DFT results

Si, Coᵢ, charge +1, spin 1, about Td symmetry, nucleus: Si with 4 Si at 2.35 to 2.36 Å, 4.73 Å from the atom with the most spin, mean of 4 alike by DD-PBE0 on HSE06 geometries → integrated spin magnetization in the atom's Voronoi volume -0.001 electrons
ferroelectric orthorhombic HfO₂, V_{O}–V_{O} complex, charge +1, spin 1/2, on the O site with 3 Hf at a mean 2.10 Å and the O site with 4 Hf at a mean 2.18 Å, about C1 symmetry, nucleus: Hf with 5 O at 2.03 to 2.22 Å, 3.85 Å from the atom with the most spin by PBEsol on HSE06 geometries (remark: the electron may be partly the host's own) → integrated spin magnetization in the atom's Voronoi volume 0.160 electrons
4H-SiC (P63mc), interstitial Si, 4H polytype, charge +3, spin 1/2, about C3v symmetry, nucleus: C with 4 Si at 1.82 to 1.90 Å, 4.1 Å from the atom with the most spin, mean of 3 alike by r2SCAN on HSE06 geometries (remark: this charge is never the stable one) → integrated spin magnetization in the atom's Voronoi volume 0.024 electrons